When a P substitutional on O (P_{O}) in LiH2OCl (Pmma) (1 out of 8) is calculated with r2SCAN meta-GGA, the lattice constant a is 5.851 Å, the lattice constant b is 3.805 Å, the lattice constant c is 5.342 Å, the mean distance from the doped site to its 2 nearest neighbours is 1.406 Å and the change in volume per atom is 6.501 %.